Calculated properties

| Compound | Symmetry | Theory | Electronic permittivity by r2SCAN |
|---|---|---|---|
| MgTiSb2O8 | #65 | r2SCAN | 4.44 |
| Ge3As2Te6 | #8 | r2SCAN | 56.96 |
| KCd6ScTe8 | #164 | r2SCAN | 7.12 |
| Li2MgTa2Nb2O8 | #10 | r2SCAN | 7.80 |
| RbBiO2 | Pbcn | r2SCAN | 3.86 |
| Sr2PH | P21/c | r2SCAN | 5.85 |
| pyrochlore yttrium hafnate | #227 | r2SCAN | 4.20 |
| Y8Pt8O27 | Pmm2 | r2SCAN | 9.04 |
| NaTlSe | F-43m | r2SCAN | 6.25 |
| magnesium orthosilicate | #36 | r2SCAN | 3.08 |
| ZnAl3ZrN5 | #186 | r2SCAN | 5.74 |
| TlScTe2 | R-3m | r2SCAN | 10.98 |